DFT results

Hf$_{6}$PdCu (C2/m), Ag atom occupying a Cu lattice site, 1 out of 4 by r2SCAN+rVV10 → DOS near E$_{F}$ (about ±0.4 eV) 0.838 states/eV per atom
Hf$_{6}$MoAl (I4/mmm) by MACE-MPA-0 (machine-learned potential) → formation enthalpy -0.09 eV atom⁻¹
La$_{2}$SnGe$_{2}$ (P4/mbm) by HISS → DOS near E$_{F}$ (about ±0.4 eV) 0.337 states/eV per atom
Nb2MoWS6Se2 (P1) by vdW-DF (remark: doubtful: it includes the strain energy of another functional's geometry) → formation enthalpy -0.98 eV atom⁻¹